First-principles data

crystal; space group; system; experimental value; functional; result
Lu-Ta-Ru compound LuTaRu2; No. 225; -; -; DFT (PBE); "mass density 13.64 g/cm³; ΔE vs. competing phases -117 meV/atom; crystal binding energy relative to isolated atoms 6.91 eV atom⁻¹; DOS at the Fermi level 0.13 per eV per atom"
Ba3Nb4O12; P4/mmm; -; -; DFT (r2SCAN); "mass density 6.09 g/cm³; ΔE vs. competing phases 8 meV/atom; crystal binding energy relative to isolated atoms 6.58 eV atom⁻¹; DOS at the Fermi level 0.21 per eV per atom"
AgLaOSe; No. 129; -; -; DFT (r2SCAN); "mass density 7.07 g/cm³; ΔE vs. competing phases -46 meV/atom; crystal binding energy relative to isolated atoms 5.26 eV atom⁻¹"
Lu-Au-Be compound LuAuBe4; No. 216; -; -; DFT (r2SCAN); "mass density 9.02 g/cm³; ΔE vs. competing phases 368 meV/atom; crystal binding energy relative to isolated atoms 3.86 eV atom⁻¹; DOS at the Fermi level 0.40 per eV per atom"
Ca-Pt-Tl compound Ca2PtTl; No. 225; -; -; DFT (r2SCAN); "mass density 8.26 g/cm³; ΔE vs. competing phases 118 meV/atom; crystal binding energy relative to isolated atoms 3.62 eV atom⁻¹; DOS at the Fermi level 0.52 per eV per atom"
Ni3GeP2; Cc; no spin; -; DFT (r2SCAN); "mass density 6.80 g/cm³; crystal binding energy relative to isolated atoms 4.51 eV atom⁻¹; DOS at the Fermi level 0.33 per eV per atom"
F5H4K; No. 88; -; density = 1.7 g/cm³ (scheelite type, single crystal, X-ray density, single-crystal X-ray diffraction); r2SCAN+rVV10; "mass density 1.93 g/cm³; ΔE vs. competing phases -1 meV/atom; crystal binding energy relative to isolated atoms 3.50 eV atom⁻¹"
Nb-Bi compound Nb3Bi2; No. 166; -; -; DFT (r2SCAN); "mass density 10.31 g/cm³; crystal binding energy relative to isolated atoms 4.76 eV atom⁻¹; DOS at the Fermi level 0.81 per eV per atom"
rubidium sodium tin oxide (RbNaSn2O3); No. 155; -; -; r2SCAN+rVV10; "mass density 4.64 g/cm³; crystal binding energy relative to isolated atoms 4.09 eV atom⁻¹"
potassium palladium arsenide (K2PdAs2); No. 63; -; -; DFT (r2SCAN); "mass density 4.15 g/cm³; crystal binding energy relative to isolated atoms 2.75 eV atom⁻¹; DOS at the Fermi level 0.647 per eV per atom"
silver ruthenium fluoride (AgRuF7); No. 186; -; -; r2SCAN+rVV10; "mass density 3.84 g/cm³; ΔE vs. competing phases 48 meV/atom; crystal binding energy relative to isolated atoms 3.51 eV atom⁻¹"
gadolinium hafnium oxide (Gd2Hf4O11); No. 21; -; -; DFT (r2SCAN); "mass density 9.47 g/cm³; ΔE vs. competing phases 102 meV/atom; crystal binding energy relative to isolated atoms 7.51 eV atom⁻¹"
molybdenum chromium boride (MoCrB4); No. 166; nonmagnetic calculation; -; DFT (r2SCAN); "mass density 6.13 g/cm³; crystal binding energy relative to isolated atoms 5.98 eV atom⁻¹; DOS at the Fermi level 0.396 per eV per atom"
GeWO4; I41/a; -; -; DFT (r2SCAN); "mass density 9.08 g/cm³; ΔE vs. competing phases 354 meV/atom; crystal binding energy relative to isolated atoms 5.52 eV atom⁻¹"
TcOCl2·2H2O; No. 12; -; -; r2SCAN+rVV10; "mass density 3.00 g/cm³; ΔE vs. competing phases 35 meV/atom; crystal binding energy relative to isolated atoms 3.85 eV atom⁻¹"
LiGaSi2O6; Ibam; -; -; DFT (r2SCAN); "mass density 2.88 g/cm³; ΔE vs. competing phases 19 meV/atom; crystal binding energy relative to isolated atoms 5.78 eV atom⁻¹"